With SevenNet-0 (machine-learned potential), we obtain for tetragonal intermetallic CoPt₈ (I4/mmm, no. 139) ((001) biaxial strain, ε = +1.5%) a cell volume per atom of 15.4 Å³/atom. With r²SCAN, we obtain for cubic KRbNaBiF₆ (F4̄3m, no. 216) a cell volume per atom of 17.9 Å³/atom. Calculations on BiSbSeTe2 (P2/m) with SCAN+rVV10 yield a cell volume per atom of 31.8 Å³/atom. Calculations on tetragonal barium aluminum silicide BaAl₃Si (I4mm, no. 107) with r²SCAN yield a mass density of 3.636 g cm⁻³, a mean nearest-neighbour distance of 2.807 angstrom, a lattice parameter along the a axis of 4.587 angstrom, a c-axis lattice parameter of 10.69 angstrom and an average distance d_avg from Al to the 4 nearest atoms of 2.668 angstrom.